{"compound": "magnesium-doped tetragonal HfO2 (P42/nmc), 3.12% of cation sites, with O vacancies on 1.56% (compensating) plus 3.12% (uncompensated) of O sites", "system": "relaxed lattice parameters and positions (zero stress), one Hf31MgO61 SQS, no configurational averaging", "method": "r²SCAN+rVV10", "remark": "not checked against measurements; the tetragonal cell is distorted, and is tetragonal only on average; the atoms moved further after the cell was relaxed, which leaves some stress", "min(apc, bpc, cpc) [angstrom]": 5.045, "pseudocubic lattice parameter bpc, with apc ≤ bpc ≤ cpc [angstrom]": 5.046, "longest pseudocubic lattice parameter [angstrom]": 5.151}
{"compound": "a-InGaO (In:Ga = 1:5)", "system": "O atom (bonded to 3 Ga at 1.85 to 1.87 Å), sample 5, generated by quenching, no defect introduced", "method": "r²SCAN with semicore states", "remark": "such values missed their lab check; a learned potential made the glass", "C_Q (e²qQ/h) of ¹⁷O [MHz]": 6.00}
{"compound": "(2×1) Ge(100) with Cl on every dimer atom, one each, after 4.7 nm⁻² of the Cl is displaced by F", "system": "lateral cell area of 1.28 nm²", "method": "HSE06//r²SCAN+rVV10", "remark": "r2SCAN+rVV10 missed its lab check on level shifts", "valence band edge of the top half of the slab, referenced to the vacuum level [eV]": -7.25, "LUMO energy of the top half of the slab with respect to the vacuum level [eV]": -5.55}
{"compound": "O at an interstitial site in amorphous In-Zn oxide (In:Zn = 2:1 at. ratio)", "system": "at a site where it rests at charge 0 as a peroxide ion, with O bonded to In at 2.26 Å, In at 2.31 Å, In at 2.34 Å, and O bonded to In at 2.22 Å, In at 2.33 Å, Zn at 2.47 Å, Fermi level at the conduction band minimum, against ½O2", "method": "HSE06 (relaxed in HSE06)", "remark": "a learned potential made the glass; not checked against measurements, and a related check on crystals missed; one site in one model; includes a lasting rearrangement of the glass", "E_f (q = -1) [eV]": 0.19, "E_f (q = -2) [eV]": -0.85}
{"compound": "α-cristobalite SiO2(101) with 4.9 single silanols per nm²", "system": "C atom (in C5H12CuNO; bonded to H, O and 2 C) of the adsorbed product of the step O-H* + Cu(dmap)2 → O-Cu(dmap)* + Hdmap (dmap = 1-dimethylamino-2-propoxo), coverage 0.61 per nm²", "method": "HSE06 ΔSCF on r²SCAN+rVV10 geometries", "remark": "its lab check passed, but had no case like this; the product may have lower forms", "EB(C 1s) (adsorbate-free surface E_vac = 0, calibrated to one experimental line) [eV]": 292.42}
{"compound": "a-GaZnO (Ga:Zn = 1:2)", "system": "Ga atom (bonded to 4 O; 3.39 Å from the defect) at an O vacancy (charge 0; the missing O was bonded to 1 Ga and 3 Zn; nearest metals Ga at 1.4 Å, Zn at 2.0 Å, Zn at 2.4 Å, Zn at 2.5 Å and Ga at 3.4 Å)", "method": "r2SCAN", "remark": "not checked against measurements; a learned potential made the glass; includes a lasting rearrangement of the glass; with the core hole its sign may differ", "initial-state contribution to the Ga 1s binding energy shift from the average over Ga atoms in the defect-free film [eV]": -0.53, "Ga 1s binding energy shift without final-state effects, relative to the same atom in the absence of the defect [eV]": -0.52}
{"compound": "V_O near the a-Al2O3/bixbyite-In2O3(001) interface", "system": "bixbyite In2O3, 7.2 Å from interface 2, In CN = 4", "method": "HSE06", "remark": "one site in one model; one charge is only metastable; this method missed its lab check", "+1/0 trap level above the valence band edge of amorphous Al2O3 [eV]": 2.40, "CTL (+1/0) depth below the a-Al2O3 CBM [eV]": 3.04}
{"compound": "reaction Rh(EtCp)(CO)2* → Rh(EtCp)(CO)* + CO* on Rh(111) precovered with 1.3 (EtCp) per nm²", "system": "simulation cell of 1.57 nm² in the surface plane", "method": "optB88-vdW//rev-vdW-DF2", "remark": "the same calculation in rev-vdW-DF2 missed its lab check on clean surfaces' barriers; the clean surface's value is doubtful", "transition-state energy relative to that on the clean surface, both referenced to the gas phase [eV]": -0.13}
{"compound": "m-HfO2", "system": "Nb_Hf-O_i associate, charge -2, spin 1/2, about C1 symmetry, nucleus: Hf with 7 O at 2.04 to 2.24 Å, 4.14 Å from the atom with the most spin", "method": "PBEsol on HSE06 geometries", "remark": "hardly checked against measurements for such a metal; the isotropic part lacks core polarization", "Hf-177 isotropic HFCC [MHz]": 5.05, "dipolar ¹⁷⁷Hf hyperfine coupling constant T (A∥ = a_iso + 2T) [MHz]": 0.44}
{"compound": "α-Al2O3", "space_group": "R-3c", "system": "Ga_Al-V_O associate, M_tot = 1 μ_B at q = -1, M_tot = 0 μ_B at q = -2", "method": "HISS", "remark": "such values missed their lab check", "emission FWHM at 0 K for hole capture in charge state -2 [eV]": 0.65}
{"compound": "InP (110) surface, otherwise clean", "system": "reaction H2(g) + CH3* → H* + CH4(g) (exchange with a surface group; the molecule's H atom bonds to the surface group's C atom, and the rest of the molecule stays on the surface) at a surface In atom, neighbouring P capped by H, 1.47 nm² simulation cell", "method": "HSE06-D3(BJ)//r²SCAN+rVV10", "remark": "not checked against measurements", "pre-reaction adsorption energy, negative when bound [eV]": -0.13, "reaction energy after desorption of the gaseous product, relative to the separated reactants [eV]": -0.07, "pre-desorption reaction energy, from separated reactants to adsorbed products [eV]": -0.35, "desorption energy of the gaseous product [eV]": 0.28}
{"compound": "SiHCl3(ads) → SiHCl2(ads) + Cl(ads) on Si-terminated CoSi2(111), CH2CHCH2-precovered at 6.3 nm⁻²", "system": "simulation cell of 1.12 nm² in the surface plane", "method": "r²SCAN+rVV10//rev-vdW-DF2", "remark": "the same calculation in rev-vdW-DF2 missed its lab check on clean surfaces' barriers; the surface itself rearranges; the layer rearranges into a higher form than its reference, and a lower one may exist; an adsorbed state may be short-lived; the search may have missed a lower arrangement of the layer; the barrier may be too low, as DFT didn't follow the whole path", "reverse Ea relative to isolated adsorbed products [eV]": 2.17}